Simulation summary

When V_O with 2 added H near the a-HfO2/a-SiO2 interface (at a depth of 2.0 Å in amorphous HfO2 from interface 1) is calculated with HSE06 hybrid DFT (remark: one site in one model; the passivant doesn't stay bonded at the defect; the defect moves or rebonds away from this site; an unsure charge correction; this method missed its lab check), the ε(+4/+2) − E_VBM, a-HfO2 is 2.57 eV.

We ran HSE06 hybrid DFT on O interstitial near the amorphous HfO2/amorphous Al2O3 interface (at a depth of 1.8 Å in amorphous HfO2 from interface 1, bonded to 2 Al + 1 O for q = +2 and to 4 Al for q = -2) (remark: one site in one model; a metastable level; the glass itself may hold the carrier; the defect moves or rebonds away from this site; its depth differs with its charge; this method missed its lab check) and found that its ε(+2/+1) − E_VBM, a-HfO2 is 0.87 eV, its trap depth below the conduction band of amorphous HfO2, +2/+1 transition is 4.68 eV, its ε(+2/+1) − E_VBM, a-Al2O3 is 1.02 eV, its trap depth below the conduction band of amorphous Al2O3, +2/+1 transition is 4.42 eV, its ε(+1/0) − E_VBM, a-HfO2 is 0.54 eV and its trap depth below the conduction band of amorphous HfO2, +1/0 transition is 5.02 eV.